{"formula": "hydroxylated (101) surface of α-cristobalite SiO2, 4.9 OH nm⁻², all single silanols", "case": "reaction O-Zr(C5H5)(NMe2)2* + H2O → O-Zr(C5H5)(NMe2)(OH)* + HNMe2 (co-reactant's ligand exchange; following O-H* + ZrCp(NMe2)3 → O-Zr(C5H5)(NMe2)2* + HNMe2; the grafted Zr is bonded to one O of the surface), A = 1.63 nm² per surface cell", "xc": "RPBE//r2SCAN+rVV10", "remark": "not checked against measurements", "E_ads before reaction (negative = bound) [eV]": -0.28, "ΔE_rxn from the separated reactants to the separated products [eV]": -0.93, "E(adsorbed products) − E(separated reactants), before desorption [eV]": -0.30, "desorption energy E_des (gaseous product) [eV]": -0.63}
{"formula": "clean GaN (11-20) facet", "case": "reaction GaCl3(g) → GaCl2* + Cl* (dissociative adsorption; GaCl2 goes to the Ga atom and Cl to the N atom) at two bonded surface atoms (bare Ga and bare N), A = 1.14 nm² per surface cell", "xc": "rev-vdW-DF2//r2SCAN+rVV10", "remark": "not checked against measurements", "E_ads before reaction (negative = bound) [eV]": -2.76, "reaction energy at the most stable site found, from separated reactants to product [eV]": -1.18}